Simulation summary

Al$_{2}$RuHf$_{6}$ [P-62m]
functional: r2SCAN
interband contribution to ε$_{2}$ at 0.5 eV: 68
interband contribution to ε$_{2}$ at 0.75 eV: 42
interband contribution to ε$_{2}$ at 1 eV: 30
interband contribution to ε$_{2}$ at 1.25 eV: 25
interband contribution to ε$_{2}$ at 1.5 eV: 22
interband contribution to ε$_{2}$ at 2 eV: 16